compound  symmetry  system  theory  remark  result
gas-phase ion-pair formation e⁻ + SnF(dmamp) → SnF⁻ + dmamp⁺ (rearranged) + e⁻  -  dmamp: 1-dimethylamino-2-methyl-2-propoxo  B2GP-PLYP-D3(BJ)//ωB97X-D3(BJ)  not checked against measurements  0 K thermochemical threshold energy 8.02 eV
bare (110)-oriented tungsten surface  -  Br atom (in Br4Hf; bonded to Hf, and to W of the surface; one of 2 alike) of reacted HfBr4 (split into Br2Hf (on W) and 2 × Br (on W)), adsorbed at an areal density of 0.88/nm²  RPBE ΔSCF on r2SCAN+rVV10 geometries  not checked against measurements; other products may be lower  Br 3d5/2 core-level shift (CLS) from Br bound to Hf in gas-phase HfBr4 after conversion to the vacuum scale by adding the adsorbate-free surface's work function -1.90 eV
amorphous In-Ga-Zn oxide (In:Ga:Zn = 2:1:1)  -  O atom (neighbours Zn at 1.97 Å (which has 4 O), In at 2.26 Å (5 O), In at 2.26 Å (4 O), In at 2.27 Å (6 O); 3.41 Å from the defect) at an O vacancy (charge +1; the missing O was bonded to 2 In and 1 Ga; nearest metals In at 1.9 Å, Ga at 2.2 Å, In at 2.2 Å, Zn at 3.8 Å and In at 3.9 Å)  LAK on r2SCAN geometries  a learned potential made the glass; this form is never the stable one in HSE06  s-channel spin population in the atom's projector augmented-wave sphere 0.003 electrons; p-projected spin density integrated over the atomic PAW sphere 0.053 electrons
isolated slab with 5 metal-atom layers built from bulk P21/c Hf0.5Zr0.5O2 in the (-111) orientation  -  Hf planes alternating with Zr planes, H2O coverage: 3 per 44 Å² cell on each face  r2SCAN+rVV10  the same calculation in HSE06 missed its lab check; sensitive to the arrangement of H; the k-mesh can miss a band edge  mean bulk-based ionization potential (IP) of the top and bottom surfaces 6.14 eV
Ta at the Σ5 (310)[001] symmetric tilt grain boundary in fcc Cu  -  occupying Cu lattice sites, 2.47 solutes per nm²  LAK + Landauer transport  the same calculation in r2SCAN missed its lab check on pure metals' clean boundaries; may not be converged  RA_doped − RA_clean 0.398 fΩ m²; area-specific resistance 0.555 fΩ m²; average probability of electron reflection 38.8 %; Landauer conductance per unit area 0.6989 ×10¹⁵ S/m²
amorphous InGaZnO4 (a-InGaZnO4)  -  O atom (bonded to 1 In, 1 Ga and 1 Zn; to 1 In, 1 Ga and 2 Zn without the defect; 3.12 Å from the defect) at an O vacancy holding one H (charge +1; as H on metal; the missing O was bonded to 2 In and 1 Zn; nearest metals In at 2.1 Å, In at 2.1 Å, Zn at 2.3 Å, Ga at 2.9 Å and Zn at 3.1 Å)  LAK on r2SCAN geometries  such values missed their lab check; a learned potential made the glass; the structure isn't a minimum in HSE06  ¹⁷O C_Q -2.94 MHz
a free-standing (011) film of 8 cation layers cut from monoclinic (P21/c) ZrO2  -  with 5 H2O taken up on each face per 38 Å² cell  r2SCAN+rVV10  not checked against measurements  cation layer 1 effective coordination number (layers numbered from the surface, mean of top and bottom) 6.7; cation layer 2 effective coordination number (layers numbered from the surface, mean of top and bottom) 6.6; cation layer 3 effective coordination number (layers numbered from the surface, mean of top and bottom) 6.7; cation layer 4 effective coordination number (layers numbered from the surface, mean of top and bottom) 6.6
complexation reaction [Zr(OH)4(H2O)2] + CH2O2 ⇌ [Zr(CHO2)(OH)3(H2O)2] + H2O in aqueous medium  -  ligand, in any protonation state: formate  r2SCAN-D4/SMD//B3LYP-D4 with 12 explicit outer waters  not checked against measurements, and ωB97M-V/SMD's mean absolute error on binding constants is 1.8 log units  log_10 K (25 °C) 4.3
isolated neutral Ni–Pd diatomic system  -  collision: head-on, energy: CM frame, electronic state: lowest found  scalar-relativistic LDA  not checked against measurements  minimum interatomic separation R_min in a collision at 1 eV 1.673 Å; minimum interatomic separation R_min in a collision at 3 eV 1.607 Å; minimum interatomic separation R_min in a collision at 10 eV 1.466 Å; minimum interatomic separation R_min in a collision at 30 eV 1.278 Å; minimum interatomic separation R_min in a collision at 100 eV 1.041 Å; minimum interatomic separation R_min in a collision at 300 eV 0.818 Å
reaction IrO(Cp)* → Ir(Cp)* + O* on Ir(211)  -  -  optB88-vdW//rev-vdW-DF2  the same calculation in rev-vdW-DF2 missed its lab check  activation energy from the adsorbed reactant 0.33 eV
dissociation of adsorbed SiF2 into SiF* and F* on Si-terminated t-MoSi2(112) (tetragonal)  -  -  harmonic transition-state theory on RPBE//rev-vdW-DF2  the surface itself rearranges  log10 of the forward rate coefficient in s⁻¹ at 200 °C 4.9; log10 of the forward rate coefficient in s⁻¹ at 300 °C 6.2; log10 of the forward rate coefficient in s⁻¹ at 400 °C 7.1; log10 k_b (s⁻¹ per site, unit coverages) at 300 °C 4.3; log10 of the reactive uptake coefficient per gas-surface collision at T = 300 °C -0.3
Rh  Fm-3m  -  r2SCAN+rVV10  -  relaxed volume difference with respect to the rev-vdW-DF2 value -1.8 %
TiAl3  No. 139  lanthanum substituting for titanium  optB86b-vdW on r2SCAN geometries  not checked against measurements  dissolution energy of La with elemental bulk La and Ti as reference states 2.44 eV
amorphous Si3N4 with surface densities of 4.3 NH2 and 4.3 NH per nm²  -  (cyclopentadienyl)tris(dimethylamido)hafnium adsorbed on a full inhibitor layer of acetic acid (bound by AcOH + NH2* → C2H3O2* + NH3; 4.3 per nm²), less one molecule per cell,, in-plane cell area 1.16 nm²  transition-state theory on rev-vdW-DF2//r2SCAN+rVV10  not checked against measurements; one patch of a glass that a learned potential made; the slab has a lower form; with estimated vibrations  log10 of the rate constant for non-dissociative desorption in s⁻¹ at 150 °C 11.8
oxygen vacancy near the a-HfO2/a-In3GaZn2O8 interface  -  1.7 Å deep in the a-In3GaZn2O8 layer measured from interface 1, bonded to 1 Ga, 2 In and 1 Zn  HSE06  one site in one model; this method missed its lab check  Fermi-contact term A_iso for Ga-69, atom of highest spin density, q = +1 1594.1 MHz
zinc blende Si0.5Ge0.5  -  silicon vacancy, ordered alloy, spin-1/2 defect with charge +1, symmetry close to C_3v  HSE06  sensitive to the k-mesh  integrated spin density summed over all Ge sites 0.72 electrons; integrated spin density summed over all Si sites 0.28 electrons